At the HSE06+D3 level, beta-ZrMo2O8 (temperature: 300) shows a lattice thermal conductivity along c at 300 K by the Boltzmann equation in HSE06 of 9.63 W/(m K).
According to HSE06, sodium gold oxide (NaAuO2) [C2/m, monoclinic] (temperature: 300) has a lattice thermal conductivity along c at 300 K by the Boltzmann equation in HSE06 of 3.89 W/(m K).
According to HSE06, RhSbO4 [I41md] (temperature: 300) has a lattice thermal conductivity along c at 300 K by the Boltzmann equation in HSE06 of 58.99 W/(m K).
According to HSE06, GeSi [P-3m1, trigonal] (temperature: 300) has a lattice thermal conductivity along c at 300 K by the Boltzmann equation in HSE06 of 20.95 W/(m K).
At the HSE06 level, gallium aluminum nitride (GaAl3N4) [R3m, rhombohedral] (temperature: 300, grain: 20) shows a lattice thermal conductivity along c at 300 K by the Boltzmann equation in HSE06 of 64.66 W/(m K).
According to HSE06, SrHfGeO5 [C2/c, monoclinic] (temperature: 300) has a lattice thermal conductivity along c at 300 K by the Boltzmann equation in HSE06 of 2.48 W/(m K).
Measurements on Mg3Sb2 (P-3m1) find a thermal conductivity of 1.4 W/(m K) (300 K, lattice part, p-type, approximate). At the HSE06 level, Mg3Sb2 [P-3m1] (temperature: 300) shows a lattice thermal conductivity along c at 300 K by the Boltzmann equation in HSE06 of 1.42 W/(m K).
In experiments on CuInTe2 (chalcopyrite, I-42d), the thermal conductivity is 4.9 W/(m K) (300 K). According to HSE06, CuAu-ordered CuInTe2 [P-4m2] (temperature: 300) has a lattice thermal conductivity along c at 300 K by the Boltzmann equation in HSE06 of 6.47 W/(m K).